Simulation summary

Compound	Symmetry	Case	Method	Calculated band gap [eV]
cubic ZrPtZn2	F-43m	(110)-oriented surface, d_slab = 8.9 Å	r2SCAN	0.00